Ag2Cu7 intermetallic (space group R-3, rhombohedral), (11-20)-oriented surface, slab thickness = 9.1 Å by r2SCAN-L (remark: doubtful: the k-mesh, or the interpolation on it, may be too coarse) -> work function 4.44 eV